Simulation summary

| Crystal | Symmetry | Case | Method | Remark | Result |
|---|---|---|---|---|---|
| CNC(CH3)NC* + O* → CNC(CH2)NC* + OH* on Co(0001) | - | - | rev-vdW-DF2 | not checked against measurements | reaction energy (each species adsorbed separately) 0.92 eV |
| an isolated pair of neutral Ga and Re atoms | - | lowest electronic state found, relative to the separate atoms | scalar-relativistic Hartree-Fock | not checked against measurements | interaction energy (0.35 Å apart) 8077.3 eV; interaction energy (0.4 Å apart) 5470.1 eV; interaction energy (0.45 Å apart) 3840.1 eV; interaction energy (0.5 Å apart) 2762.9 eV; interaction energy (0.6 Å apart) 1461.8 eV; interaction energy (0.7 Å apart) 797.1 eV |
| Be + N system (two neutral atoms in free space) | - | lowest electronic state found, relative to the separate atoms | scalar-relativistic r²SCAN | not checked against measurements | interaction energy (0.05 Å apart) 5946.5 eV; interaction energy (0.07 Å apart) 3828.7 eV; interaction energy (0.1 Å apart) 2327.2 eV; interaction energy (0.125 Å apart) 1665.1 eV; interaction energy (0.15 Å apart) 1241.5 eV; interaction energy (0.2 Å apart) 741.2 eV |
| amorphous Ga-Zn oxide (Ga:Zn = 2:1) | - | Ga atom (bonded to 4 O; 2.64 Å from the defect) at an O vacancy (charge +2; the missing O was bonded to 3 Ga; nearest metals Ga at 2.4 Å, Ga at 2.5 Å, Ga at 2.6 Å, Ga at 2.8 Å and Zn at 3.0 Å) | r2SCAN meta-GGA | such values missed their lab check; a learned potential made the glass; includes a lasting rearrangement of the glass | quadrupole coupling C_Q of ⁷¹Ga 22.1 MHz; field-gradient asymmetry η 0.38 |
| Co(CO) on Si-terminated CoSi2(111) with 8.1 O atoms per nm² preadsorbed | - | 1.12 nm² cell | rev-vdW-DF2 | this method missed its lab check on clean surfaces; the surface itself rearranges; the layer rearranges into a lower form than its reference; an adsorbed state may be short-lived; the layer has a lower arrangement that the search missed; the search may have missed a lower arrangement of the layer; may include a further rebuilding of the surface | formation energy (against Co(s), CH4(g), H2O(g) and H2(g)) 0.93 eV; change in adsorption energy from the clean surface (positive if weaker) 0.44 eV |
| bare RuAl(110) | - | B atom (bonded to 3 F, and to 2 Ru of the surface) of intact adsorbed BF3, coverage 1.00 per nm² | PBEsol ΔSCF on r²SCAN+rVV10 geometries | not checked against measurements | core-level B 1s binding-energy shift (relative to B bonded to 3 F in gaseous BF3, after adding the adsorbate-free surface's work function) -5.07 eV |
| the fcc Rh(111) / Mo-terminated A15 Mo3Al(001) junction | - | listed from the bottom up, matched at 15:4 surface cells, strained by up to 2.1%, each crystal's close-packed rows turned from the last one's by 14° | LAK + Landauer transport | the same calculation in r2SCAN missed its lab check on sharp joins of pure metals; an idealized interface | specific resistance 1.78 fΩ m²; mean electron reflection probability (incident from the lower Rh) 84.5 %; mean electron reflection probability (incident from the upper Mo3Al) 37.8 %; Landauer conductance per area 0.3428 ×10¹⁵ S/m² |
| NiF2 (110) surface | - | 1.20 nm² cell | HSE06-D3(BJ)//r²SCAN+rVV10 | - | highest occupied level of the slab (relative to vacuum) -8.61 eV; lowest unoccupied level of the slab (relative to vacuum) -4.30 eV |
| amorphous In-Ga-Zn oxide (In:Ga:Zn = 1:3:2) | - | O atom (neighbours Ga at 1.80 Å (which has 3 O), Zn at 1.92 Å (4 O), Ga at 1.95 Å (5 O); 2.48 Å from the defect) at an O vacancy (charge +1; the missing O was bonded to 2 In, 1 Ga and 1 Zn; nearest metals In at 1.7 Å, Ga at 1.8 Å, Zn at 2.6 Å, In at 2.6 Å and Ga at 3.7 Å) | LAK on r²SCAN geometries | not checked against measurements; a learned potential made the glass; this form is never the stable one in HSE06 | isotropic ¹⁷O hyperfine coupling -23.5 MHz; principal ¹⁷O hyperfine value (smallest in size) -10.7 MHz; principal ¹⁷O hyperfine value (middle in size) -11.0 MHz; principal ¹⁷O hyperfine value (largest in size) -48.7 MHz |
| wurtzite gallium(III) nitride | P6_3mc | point defect O_i, neutral, averaged over directions | r²SCAN + T-matrix and Boltzmann transport | this method missed its lab check; rough, as an atom is too loosely held to be harmonic | lattice thermal conductivity at 300 K (1e17 defects/cm³) 240 W/(m K); lattice thermal conductivity at 300 K (1e18 defects/cm³) 232 W/(m K); lattice thermal conductivity at 300 K (1e19 defects/cm³) 192 W/(m K); lattice thermal conductivity at 300 K (1e20 defects/cm³) 98.3 W/(m K); lattice thermal conductivity at 300 K (1e21 defects/cm³) 30.9 W/(m K) |
| one Bi atom on free-standing monolayer 1H-MoS2 with one Mo vacancy | - | where it lands, in a periodic sheet of 80 atoms | r²SCAN+rVV10 | - | highest filled level relative to the vacuum (on the atom's side) -5.26 eV; lowest empty level relative to the vacuum (on the atom's side) -4.70 eV |
| Ta in place of one Co atom 4.1 Å below the Al/Co-terminated CoAl(110) surface | - | - | RPBE on rescaled rev-vdW-DF2 geometries | the same calculation in rev-vdW-DF2 missed its lab check on pure metals; run without spin, though it may be magnetic | substitution energy (Ta taken from solid Ta, Co returned to ferromagnetic solid Co) 2.63 eV |
| α-cristobalite SiO2(101) with a surface fluorine density of 4.9 nm⁻² | - | etch step (*O)2SiF2 + CH3F(g) → (*O)SiF3 + *OCH3 (CH3F breaking the Si-O back bond; once the site has reacted with 1 HF), 1.63 nm² cell | r²SCAN+rVV10 | - | length of the new Si-F bond in the product 1.57 Å; length of the new O-C bond in the product 1.45 Å |
| H atom in an interstitial position near the boundary between monoclinic HfO2(001) and amorphous SiO2 | - | 1.6 Å into the amorphous SiO2 from interface 1, bonded to 1 O at charge +1, bonded to 1 Si at charge -1 | HSE06 hybrid DFT | one site in one model | net spin moment (charge state -1) 0.00 μB; length of the H atom's shortest bond, to Si (charge state -1) 1.44 Å; intrinsic atomic orbital (IAO) charge of the H atom (charge state -1) -0.13 e |
| the gas-phase ion-pair formation e⁻ + La(OH)2 → La(OH)⁺ + OH⁻ + e⁻ | - | - | CCSD(T)//ωB97X-D3(BJ) | not checked against measurements | thermochemical threshold energy at 0 K 8.84 eV |
| amorphous Si3N4 surface with 4.3 NH2 nm⁻² and 4.3 NH nm⁻² | - | reaction Ru(tmm)(CO)3 → Ru(tmm)(CO)2* + CO (Ru(tmm)(CO)3 = tricarbonyl(trimethylenemethane)ruthenium) at a full inhibitor layer of butylamine (bound by BuNH2 → C4H11N*; 1.7 per nm²), 1.16 nm² cell | r²SCAN+rVV10 | not checked against measurements; an unconfirmed saddle; its edge-sharing tetrahedra may be unusually reactive; one patch of a glass that a learned potential made; the reference layer relaxed to a lower form; the slab has a lower form | transition-state energy (relative to the separated reactants) 1.10 eV; activation barrier (from the adsorbed state) 1.88 eV; shift of the transition-state energy by the inhibitor (inhibited less uninhibited surface, each at its best site) 0.18 eV |
| polar orthorhombic Hf0.5Zr0.5O2 (space group Pca2_1) with 6.25% of the cations replaced by Lu and 6.25% by Ta | - | stress-free, one quasi-random Hf14Zr14Lu2Ta2O64 cell, uniform polarization reversal with the polar and spacer layers swapping roles | DFT (PBEsol) | not checked against measurements; another path to the same state is lower | switching barrier 87.8 meV per formula unit |
| gas-phase ion-pair formation e⁻ + (SiMeCl2)2 → CH3SiCl2SiCl2CH2⁺ (rearranged) + H⁻ + e⁻ | - | parent molecule: 1,1,2,2-tetrachloro-1,2-dimethyldisilane | CCSD(T)//ωB97X-D3(BJ) | not checked against measurements | thermochemical threshold energy at 0 K 9.43 eV |
| a regular Al-O bond near the interface of Al2O3 on As-terminated In0.5Ga0.5As(001) | - | 1.0 Å into the amorphous Al2O3 from interface 1, the upper As-terminated (001) face of In0.5Ga0.5As against Al2O3, total charge 0, reaction: Al-O + HF → Al-F + H-O | RPBE | one path at one site in one model; the bonds that change differ from those named; not checked against measurements | energy of the initial state relative to the neutral site alone and HF in the gas 0.27 eV; energy of the transition state relative to the neutral site alone and HF in the gas 1.46 eV; energy of the final state relative to the neutral site alone and HF in the gas 0.63 eV |
| gaseous bis(1-dimethylamino-2-propoxo)nickel (Ni(dmap)2) | - | C atom (bonded to 3 H and N; one of 4 alike), isolated molecule | r²SCAN ΔSCF on r²SCAN+rVV10 geometries | its lab check passed, but lacked some of these elements | core-level C 1s binding energy (from the vacuum level, calibrated to one measured line) 291.03 eV; core-level C 1s binding-energy shift (relative to C bonded to 4 H in gaseous CH4) 0.19 eV; initial-state part of the C 1s shift (relative to C bonded to 4 H in gaseous CH4) 1.10 eV; final-state (screening) part of the C 1s shift (relative to C bonded to 4 H in gaseous CH4) -0.91 eV |
| Si + W system (two neutral atoms in free space) | - | lowest electronic state found, relative to the separate atoms | scalar-relativistic MP2 | not checked against measurements | interaction energy (0.25 Å apart) 9694.7 eV; interaction energy (0.3 Å apart) 6162.7 eV; interaction energy (0.6 Å apart) 804.2 eV; interaction energy (0.7 Å apart) 472.7 eV; interaction energy (0.8 Å apart) 293.3 eV |
| aqueous half-reaction [RuO2(OH)(H2O)2]⁺ + H2O + 2 H⁺ + 2 e⁻ ⇌ [Ru(OH)3(H2O)3]⁺ | - | - | ωB97M-V/SMD//B3LYP-D4 with 12 explicit outer waters | the method's mean absolute error on like measurements is 0.19 V; a closed shell was kept, though an open one is lower | standard reduction potential vs SHE 1.51 V |
| bond-breaking step that turns adsorbed Ti(NH3)Cl4 into adsorbed Ti(NH3)Cl3 plus chlorine adatom on N/Ti-terminated TiN(100) | - | - | rev-vdW-DF2 | - | Ti-Cl distance in the transition state (breaking bond) 3.67 Å; magnitude of the transition state's imaginary frequency (rigid slab) 63 cm-1; net Bader charge on the adsorbate in the transition state -0.95 e; zero-point correction to the forward barrier -0.02 eV |
| clean α-Al2O3(0001) | - | F atom (in C2F3O2; bonded to C, and to Al of the surface) of reacted CF3COOH (split into C2F3O2 (on Al) and H (on O)), coverage 0.73 per nm² | PBEsol ΔSCF on r²SCAN+rVV10 geometries | its lab check passed, but had no case like this; other products may be lower | core-level F 1s binding energy (from the vacuum level of the adsorbate-free surface, calibrated to one measured line) 693.59 eV |